Simulation summary

compound	symmetry	system	functional	remark	defect formation energy [eV]
rhombohedral Li2NiO6I	#146	neutral vacancy on the Ni sublattice, 40-site supercell, all Δμ = 0 relative to the elemental phases	PBEsol	-	3.81
cubic Cr6AlP	#200	neutral Cr antisite on the Al site, 32-site supercell, all Δμ = 0 relative to the elemental phases	LDA	doubtful: it includes the strain energy of another functional's geometry	1.29